r²SCAN run on Ni substituting for Al at the Σ3 (111)[1-10] symmetric tilt grain boundary in CsCl-type RhAl, one solute atom per 0.61 nm² (remark: not checked against measurements; the fracture surfaces are metastable) finished: Δ(2γ_int) per solute atom in the Rice-Wang model, solute in the as-cleaved position (negative = embrittling) = 0.71 eV, Δ(2γ_int), solute left at its as-cleaved site = 0.19 J/m², energy to transfer the solute from a substitutional site in bulk RhAl to the free-surface site where cleavage leaves it = 0.42 eV
PBEsol run on S on the Al site at the coincidence interface between IrAl(110) and Ta-terminated TaN(0001) in the WC structure, one solute atom per 1.14 nm², matched at 9:16 surface cells, rotated by 5.9°, TaN strained by -0.4% and -4.2% (remark: the same calculation in r2SCAN missed its lab check; an idealized interface, with no sites tried inside the TaN; the conductor would break within itself first) finished: change in Griffith work of interfacial separation per solute atom (Rice-Wang, negative if embrittling), solute on the IrAl fracture surface = -0.91 eV
RPBE run on S substituting for Cu at the metastable form of the coincidence interface of Al-terminated θ-CuAl2(001) with Ta-terminated WC-type TaN(0001), one solute atom per 1.08 nm², matched at 3:15 surface cells, rotated by 15°, TaN strained by 0.1% and -3.7% (remark: the same calculation in r2SCAN missed its lab check; an idealized interface, with no sites tried inside the TaN; the clean interface may be only metastable; a lower, rearranged form isn't counted; the conductor would break within itself first; the fracture surfaces are metastable) finished: change in Griffith work of interfacial separation per solute atom (Rice-Wang, negative if embrittling), solute on the CuAl2 fracture surface = -0.86 eV
r²SCAN run on Zn at the Σ11 (332)[1-10] symmetric tilt grain boundary in bcc Mo, one solute atom per 0.93 nm² (remark: only its sign was checked against measurements) finished: Rice-Wang change in work of separation per solute atom, solute at its most stable site on either fracture surface (negative if embrittling) = -0.77 eV, change in work of separation per unit area (solute at its most stable site on either fracture surface) = -0.13 J/m²
RPBE run on S replacing Ni at the Σ11 (113)[1-10] STGB in fluorite-structure NiSi2, one solute atom per 0.72 nm² (remark: not checked against measurements) finished: Rice-Wang change in work of separation per solute atom, solute at its most stable site on either fracture surface (negative if embrittling) = -1.86 eV
PBEsol run on Cl substituting for Al at the (112)[1-10] symmetric tilt grain boundary in θ-CuAl2, one solute atom per 0.83 nm² (remark: not checked against measurements; the fracture surfaces are metastable) finished: Rice-Wang change in work of separation per solute atom, solute at its most stable site on either fracture surface (negative if embrittling) = -2.62 eV
r²SCAN run on Ru substituting for Ni at the Σ5 (310)[001] symmetric tilt grain boundary in CsCl-type NiAl, one solute atom per 0.78 nm² (remark: not checked against measurements; the host has moments that may be an artifact) finished: Rice-Wang change in work of separation per solute atom, solute at its most stable site on either fracture surface (negative if embrittling) = 0.15 eV, change in work of separation per unit area (solute at its most stable site on either fracture surface) = 0.03 J/m², solute segregation energy to the free surface of NiAl, substitutional bulk reference, most favourable site on either fracture surface (negative favours segregation) = -0.25 eV
PBEsol run on Ge at the Cu(111)/β-Si3N4(0001) coincidence interface, one solute atom per 0.50 nm², matched at 9:1 surface cells, rotated by 0°, Si3N4 strained by -0.3% and -0.3% (remark: the same calculation in r2SCAN missed its lab check; an idealized interface, with no sites tried inside the Si3N4; the conductor would break within itself first; the fracture surfaces are metastable; includes a transfer of charge that parted faces wouldn't have) finished: change in Griffith work of interfacial separation per solute atom (Rice-Wang, negative if embrittling), solute on the Si3N4 fracture surface = 0.25 eV
PBEsol run on N-segregated Ru(0001)/TaN(0001) coincidence interface, with TaN in the WC prototype and Ta-terminated, one solute atom per 1.01 nm², matched at 16:13 surface cells, rotated by 13.9°, TaN strained by 2.2% and 2.2% (remark: the same calculation in r2SCAN missed its lab check; an idealized interface, with no sites tried inside the TaN; the conductor would break within itself first) finished: Rice-Wang embrittlement energy per solute atom, signed negative for embrittlers and positive for cohesion enhancers, solute ending up on the Ru fracture surface = -0.03 eV
RPBE run on C at the Ru(0001)/TiN(111) coincidence interface with Ti-terminated TiN, one solute atom per 1.01 nm², matched at 16:13 surface cells, rotated by 13.9°, TiN strained by 0.3% and 0.3% (remark: the same calculation in r2SCAN missed its lab check; an idealized interface, with no sites tried inside the TiN; the conductor would break within itself first) finished: change in Griffith work of interfacial separation per solute atom (Rice-Wang, negative if embrittling), solute on the TiN fracture surface = 0.27 eV
RPBE run on Si substituting for Al at the Σ3 (111)[1-10] symmetric tilt grain boundary in IrAl with the CsCl structure, one solute atom per 0.62 nm² (remark: not checked against measurements; the fracture surfaces are metastable) finished: Rice-Wang change in work of separation per solute atom, solute at its most stable site on either fracture surface (negative if embrittling) = -0.60 eV
RPBE run on C substituting for Si at the Σ11 (113)[1-10] symmetric tilt grain boundary in fluorite CoSi2, one solute atom per 0.94 nm² (remark: not checked against measurements; the fracture surfaces are metastable) finished: Δ(2γ_int) per solute atom in the Rice-Wang model, solute in the as-cleaved position (negative = embrittling) = 0.50 eV
PBEsol run on B segregated to the coincidence interface between Ru(0001) and Si-terminated 3C-SiC(111), one solute atom per 0.76 nm², matched at 4:3 surface cells, rotated by 30°, SiC strained by 1.4% and 1.4% (remark: the same calculation in r2SCAN missed its lab check; an idealized interface, with no sites tried inside the SiC; a lower, rearranged form isn't counted; includes a transfer of charge that parted faces wouldn't have) finished: change in Griffith work of interfacial separation per solute atom (Rice-Wang, negative if embrittling), solute on the SiC fracture surface = -0.29 eV
PBEsol run on Cl substituting for Ni at the coincidence interface of NiAl(110) with Ru(0001), one solute atom per 0.93 nm², matched at 8:15 surface cells, rotated by 30°, Ru strained by -0.2% and -2.2% (remark: the same calculation in r2SCAN missed its lab check; an idealized interface, with no sites tried inside the Ru; the conductor would break within itself first) finished: Rice-Wang embrittlement energy per solute atom, signed negative for embrittlers and positive for cohesion enhancers, solute ending up on the Ru fracture surface = -2.79 eV
r²SCAN run on P at the coincidence interface of Mo(110) with TiN(001), one solute atom per 0.84 nm², matched at 12:10 surface cells, rotated by 26.2°, TiN strained by -1.9% and -4.1% (remark: this method missed its lab check; an idealized interface, with no sites tried inside the TiN; the fracture surfaces are metastable) finished: Rice-Wang embrittlement energy per solute atom, signed negative for embrittlers and positive for cohesion enhancers, solute ending up on the Mo fracture surface = -0.79 eV, change in the Griffith work of interfacial separation due to the solute (solute on the Mo fracture surface) = -0.15 J/m²
PBEsol run on Cu on the Al site at the coincidence interface between Al3Sc(111) and Ta-terminated TaN(0001) in the WC structure, one solute atom per 0.87 nm², matched at 1:4 surface cells, rotated by 0°, TaN strained by -1.6% and -1.6% (remark: the same calculation in r2SCAN missed its lab check; an idealized interface, with no sites tried inside the TaN; the conductor would break within itself first) finished: change in Griffith work of interfacial separation per solute atom (Rice-Wang, negative if embrittling), solute on the Al3Sc fracture surface = 0.17 eV